DFT results

r²SCAN+U run on Cr₂O₇P (P1, triclinic) finished: bulk modulus = 34 GPa
r²SCAN run on Pd₈CoZrSc₂ (P4/mmm, tetragonal) finished: bulk modulus = 160 GPa
r²SCAN+D4 run on I-WCu₂S₄ finished: bulk modulus = 30 GPa
r²SCAN+rVV10 run on NaIn2Bi (Cmcm) finished: bulk modulus = 28 GPa
r²SCAN run on AlNbZr₂ (P4₂/mmc, tetragonal) finished: bulk modulus = 121 GPa
r²SCAN+U run on ScMo₂B₃O₉ (P3̄c1, trigonal) finished: bulk modulus = 187 GPa
r²SCAN run on B₄C (Cmc2₁, orthorhombic) finished: bulk modulus = 245 GPa; vs expt.: B4C (R-3m): bulk modulus = 235 GPa (ambient, ultrasonic)
PBEsol run on Co₃VNb₄N (R3̄m, rhombohedral) finished: bulk modulus = 247 GPa
r²SCAN run on Hf3Nb2Ge3 (P63/mcm) finished: bulk modulus = 157 GPa
r²SCAN run on Y2Cu2O5 (I41/amd) finished: bulk modulus = 146 GPa
r²SCAN+U run on Mg3MnFe4Mo4O16 (Cm) finished: bulk modulus = 173 GPa
r²SCAN run on MnSrN₂ (I4̄2d, tetragonal) finished: bulk modulus = 114 GPa